Computed values

amorphous In2O3, In atom (bonded to 5 O; 3.13 Å from the defect) at interstitial H (charge +1; as a hydroxyl; nearest metals In at 2.7 Å, In at 2.8 Å, In at 3.1 Å, In at 3.2 Å and In at 3.2 Å) by DFT-r2SCAN (remark: not checked against measurements; a learned potential made the glass; includes a lasting rearrangement of the glass; without the cell's charged background, about 0.2 eV higher per unit of positive charge; with the core hole its sign may differ) => ΔE$_B$(In 1s, initial state) with respect to the pristine-film In average -0.21 eV, In 1s BE shift (initial state only, same atom, defective minus pristine) 0.31 eV
bare Cu(111) slab, reaction OctPO3H2 → C8H18O3P* + H* (by C-H scission; OctPO3H2 = octylphosphonic acid), 1.48 nm² supercell, gas pressure 10 Pa by transition-state theory on optB88-vdW//r2SCAN+rVV10 (remark: r2SCAN+rVV10 missed its lab check on sticking probabilities; crowded by its periodic images; with estimated vibrations) => log k (base 10, k in s⁻¹) for the surface reaction from the adsorbed state at 250 °C -2.2
Cu_4 on F-terminated TiN(111), F filling every site of the next N layer, lowest-energy isomer identified, without surface reaction by DFT-PBEsol (remark: the same calculation in r2SCAN+rVV10 missed its lab check; an idealized termination) => E$_b$/n relative to isolated adatoms (positive = attractive) 1.79 eV, E_(N−1) + E$_1$ − E$_N$ (adsorbed clusters and isolated adatom) 2.53 eV, E/atom above the bulk metal 2.21 eV, per-atom atomization energy of the supported cluster, to free atoms and the bare surface 1.86 eV, energy required to break up into separate 2- and 2-atom clusters on the surface 1.96 eV
non-crystalline InGaZnO$_4$ formed by cooling at 3 kelvin per picosecond, O atom (bonded to 1 In, 1 Ga and 1 Zn; 3.90 Å from the defect) at interstitial H (charge -1; as H on metal; nearest metals In at 1.8 Å, Ga at 2.1 Å, Ga at 2.6 Å, Ga at 2.8 Å and Ga at 2.8 Å) by LAK on r2SCAN geometries (remark: such values missed their lab check; a learned potential made the glass; usually not the lowest form at this charge; includes a lasting rearrangement of the glass) => ¹⁷O quadrupole coupling constant (C_Q) 3.56 MHz
the aqueous equilibrium [In(H2O)6]³⁺ + C2H3N3 ⇌ [In(C2H3N3)(H2O)5]³⁺ + H2O, ligand, in any protonation state: 1,2,3-triazole by PBE0-D3(BJ)/SMD//B3LYP-D4 with 12 explicit outer waters (remark: the same calculation in ωB97M-V/SMD missed its lab check; the method's mean absolute error on like measurements is 2.2 log units) => decadic logarithm of the complexation constant at 25 °C 3.2
Ta(CH3O)3(NH2) adsorbed on N-terminated ε-TaN(10-11) by optB88-vdW//rev-vdW-DF2 (remark: the same calculation in rev-vdW-DF2 missed its lab check) => formation energy relative to Ta(s), CH$_4$(g), H$_2$O(g), NH$_3$(g) and H$_2$(g) -4.07 eV
hydrogenated amorphous SiCN with 39 atomic percent hydrogen (simulated as Si$_{36}$N$_{22}$C$_{28}$H$_{54}$), reaction Si-C + CH3OH → Si-OCH3 + H-C of one molecule with one Si-C bond, at one 1.89 Å bond picked for a low product, with the attacked Si bonded to 1 H, 1 N and 2 C, and the leaving C to 1 H and 3 Si at angles of 90°, 110° and 146° to the bond, at the transition state by r2SCAN+rVV10 (remark: the glass is a bond-switching model) => imaginary vibrational frequency with the remaining glass atoms frozen 682 1/cm, distance between the attacked Si and the leaving C 2.14 Å, internuclear distance r between the attacked silicon and the oxygen of the attacking molecule 2.02 Å, r(O_mol···H_transferred) 1.32 Å, distance between the leaving-group carbon and the transferring hydrogen 1.27 Å
RhH adsorbed on Rh(111) by optB88-vdW//rev-vdW-DF2 (remark: the same calculation in rev-vdW-DF2 missed its lab check) => ΔE$_{form}$ with Rh(s) and H$_2$(g) as reference states 0.95 eV
bare W(110) slab, reaction AlMe3 → C3H8Al* + H* (by C-H scission; AlMe3 = trimethylaluminium) at a full inhibitor layer of acetic acid (bound by AcOH → C2H3O2* + ½ H2; 7.4 per nm²), less one molecule per cell,, 1.48 nm² surface unit cell by r2SCAN+rVV10 (remark: not checked against measurements; the inhibitors move aside, over an unknown barrier) => apparent barrier (transition state vs. separated reactants) 0.26 eV, activation barrier from the adsorbed state 0.71 eV, transition-state energy difference between the inhibited and uninhibited surfaces (inhibited − uninhibited, each at its best site) 2.08 eV, reaction energy from the separated reactants to the adsorbed products -0.39 eV
a-InGaZnO (In:Ga:Zn = 3:1:1), H atom (neighbours In at 1.91 Å (which has 5 O), In at 1.98 Å (5 O), In at 2.38 Å (5 O); nearest O at 2.73 and 2.79 Å) at an O vacancy holding one H (charge +1; as H on metal; the missing O was bonded to 3 In; nearest metals In at 2.0 Å, In at 2.1 Å, In at 2.2 Å, In at 3.2 Å and Ga at 3.6 Å) by LAK on r2SCAN geometries (remark: such values missed their lab check, which had only other elements; a learned potential made the glass) => ²H NMR quadrupolar coupling parameter C_Q 0.047 MHz, EFG tensor asymmetry 0.68
bare Ru(0001) versus methylated amorphous SiO2 (a model of SiOCH), with 2.8 Si-CH3 and 1.4 OH per nm², initial uptake of bis(2,4-dimethylpentadienyl)ruthenium after the inhibitor aniline (100 Pa; a full layer wherever it stays), precursor at 10 Pa by transition-state theory on rev-vdW-DF2//r2SCAN+rVV10 (no better than guessing on published processes) (remark: this method missed its lab check on sticking probabilities; first steps on ideal surfaces, not a film's selectivity; one patch of a glass that a learned potential made; the slab may have a lower form; this approach missed its lab check on selectivity; uptake on Ru(0001) may be too high; uptake on SiOCH is rough) => log10 of the uptake rate ratio of Ru(0001) to SiOCH at 150 °C 4.4, log10 of the uptake rate ratio of Ru(0001) to SiOCH at 250 °C 3.2, log10 of the uptake rate ratio of Ru(0001) to SiOCH at 350 °C 2.3
reaction Ti(CH3CH(CH3)O)2* → Ti(CH3CH(CH3)O)* + CH3CH(CH3)O* on Si-terminated C49-TiSi2(021) (axes a < c < b) by harmonic transition-state theory on optB88-vdW//rev-vdW-DF2 (remark: the same calculation in rev-vdW-DF2 missed its lab check on barriers) => log10 of the reverse rate constant in s⁻¹ at 300 °C, per site at unit coverages 6.4